HSE06 run on cubic Cu₂ScMg (Fm-3m, No. 225), Sn-for-Mg substitution (SnMg), substituted fraction x = 1/8 finished: substitution energy E_sub = -1.1 eV
MACE-MPA-0 (machine-learned potential) run on MnCoGa2 (P4/mmm), Ir substituting for Co, 1 in 8 finished: substitution energy E_sub = -0.1 eV
AM05 run on Pd2Si (P31m), Sn substituting for Si (site 2 of 2), 1 in 9 (remark: doubtful: it includes the strain energy of another functional's geometry) finished: substitution energy E_sub = 0.7 eV
SevenNet-0 (machine-learned potential) run on β-tantalum heminitride, Na-for-Ta substitution (NaTa), substituted fraction x = 1/18 finished: substitution energy E_sub = 2.2 eV
r2SCAN run on ε-Al₈Fe₅, Sn-for-Al substitution (SnAl) (11-fold site), substituted fraction x = 1/16 finished: substitution energy E_sub = 1.6 eV
r2SCAN run on triclinic GaCuCl₂I₂ (P1, No. 1), Se-for-Cl substitution (SeCl) (site 1 of 2), substituted fraction x = 1/12 finished: substitution energy E_sub = 1.7 eV
r2SCAN run on Ti3Pt2NiGe3 (Imm2), In substituting for Ge (next to 2 Ni, 2 Pt and 6 Ti), 1 in 12 finished: substitution energy E_sub = 1.5 eV
r2SCAN+rVV10 run on Tl4ZrS4 (C2/m), O substituting for S (2-fold site), 1 in 12 finished: substitution energy E_sub = -1.8 eV
LDA run on orthorhombic Bi₂ZnCaBa (Cmc2₁, No. 36), Ge-for-Bi substitution (GeBi) (8-fold site), substituted fraction x = 1/12 (remark: doubtful: it includes the strain energy of another functional's geometry) finished: substitution energy E_sub = 0.6 eV
LAK run on tetragonal AlNaSi (P4/nmm, No. 129), Ge-for-Si substitution (GeSi), substituted fraction x = 1/8 (remark: doubtful: it includes the strain energy of another functional's geometry) finished: substitution energy E_sub = -0.2 eV
r2SCAN run on triclinic AlIn₅P₄Sb₂ (P1, No. 1), Ru-for-In substitution (RuIn) (site 1 of 5), substituted fraction x = 1/20 (remark: doubtful) finished: substitution energy E_sub = 1.2 eV
r2SCAN run on rhombohedral PtZnSr₃O₆ (R-3c, No. 167), Cd-for-Zn substitution (CdZn), substituted fraction x = 1/4 finished: substitution energy E_sub = 0.5 eV
vdW-DF-C09 run on orthorhombic barium metatitanate (C222₁, No. 20), Sb-for-Ti substitution (SbTi) (site 2 of 2), substituted fraction x = 1/6 (remark: doubtful: it includes the strain energy of another functional's geometry) finished: substitution energy E_sub = 7.3 eV
r2SCAN run on tetragonal GaZn₃Ca (I4mm, No. 107), Pb-for-Ga substitution (PbGa), substituted fraction x = 1/5 finished: substitution energy E_sub = 0.5 eV
r2SCAN+rVV10 run on monoclinic hafnium disilicide (C2/c, No. 15), Ni-for-Si substitution (NiSi) (next to 6 Hf and 2 Si), substituted fraction x = 1/20 finished: substitution energy E_sub = -0.2 eV
MACE-MPA-0 (machine-learned potential) run on tetragonal AlGa₃In₂As₆ (P-4m2, No. 115), Sn-for-Ga substitution (SnGa) (site 2 of 2), substituted fraction x = 1/6 finished: substitution energy E_sub = 0.9 eV
N12 run on monoclinic SnPd₆Te₂ (Cm, No. 8), Ga-for-Sn substitution (GaSn), substituted fraction x = 1/4 (remark: doubtful: it includes the strain energy of another functional's geometry) finished: substitution energy E_sub = 0.1 eV
PBEsol run on inverse Heusler CoMn₂Ge, Mg-for-Mn substitution (MgMn) (next to 4 Ge and 4 Mn), substituted fraction x = 1/16 (remark: doubtful) finished: substitution energy E_sub = 1.3 eV
PBEsol run on Hg10SSeTe8 (P1), Sb substituting for Te (site 7 of 8), 1 in 16 finished: substitution energy E_sub = 0.8 eV
LDA run on hexagonal Al₂InC (P6₃/mmc, No. 194), Zn-for-In substitution (ZnIn), substituted fraction x = 1/8 (remark: doubtful: it includes the strain energy of another functional's geometry) finished: substitution energy E_sub = 0.3 eV
PET-OMAD-S (machine-learned potential) run on rhombohedral AlV₃Nb₂ (R-3m, No. 166), Mo-for-vanadium substitution (Mo_V), substituted fraction x = 1/12 finished: substitution energy E_sub = -0.1 eV
HSE06 run on monoclinic CrCaF₅ (C2/m, No. 12), Fe-for-Cr substitution (FeCr) (site 1 of 2), substituted fraction x = 1/4 (remark: doubtful: it includes the strain energy of another functional's geometry) finished: substitution energy E_sub = 1.6 eV
r2SCAN+rVV10+SOC run on tetragonal CdRaSbF (P4/nmm, No. 129), Sn-for-Sb substitution (SnSb), substituted fraction x = 1/8 finished: substitution energy E_sub = 0.9 eV
LDA run on rhombohedral BiBa₂I (R-3m, No. 166), Ca-for-Ba substitution (CaBa), substituted fraction x = 1/14 (remark: doubtful: it includes the strain energy of another functional's geometry) finished: substitution energy E_sub = 0.4 eV
PBEsol run on hexagonal hafnium diboride, Nb-for-Hf substitution (NbHf), substituted fraction x = 1/8 finished: substitution energy E_sub = 0.9 eV
LDA run on monoclinic Sb₈Se₃ (C2/m, No. 12), Br-for-Se substitution (BrSe) (3-fold site), substituted fraction x = 1/9 (remark: doubtful: it includes the strain energy of another functional's geometry) finished: substitution energy E_sub = -0.2 eV
HSE06 run on HfZrTaS6, Br substituting for S (next to 1 Hf and 2 Zr) in a sheet, 1 in 18 (remark: doubtful: it includes the strain energy of another functional's geometry) finished: substitution energy E_sub = 0.0 eV
mBEEF run on cubic Al₁₆Ir₇Ti₆ (Fm-3m, No. 225), Au-for-Ir substitution (AuIr) (site 1 of 2), substituted fraction x = 1/7 (remark: doubtful: it includes the strain energy of another functional's geometry) finished: substitution energy E_sub = 0.7 eV
PET-MAD-S 1.6 (machine-learned potential) run on rhombohedral BiMo₆Se₈ (R-3, No. 148), W-for-Mo substitution (WMo), substituted fraction x = 1/12 (remark: doubtful: the cells may differ in a second way, such as a distortion that only some of them made, so their differences needn't come from the stated change) finished: substitution energy E_sub = 0.5 eV
PBEsol run on tetragonal WCdBa₂O₆ (I4/m, No. 87), Ca-for-Ba substitution (CaBa), substituted fraction x = 1/6 finished: substitution energy E_sub = 0.5 eV
r2SCAN run on W2FeB2 (P4/mbm), Cu substituting for Fe, 1 in 6 finished: substitution energy E_sub = 1.0 eV
LDA run on AgBC4N4 (P-43m), Cl substituting for C, 1 in 12 (remark: doubtful: it includes the strain energy of another functional's geometry) finished: substitution energy E_sub = 2.4 eV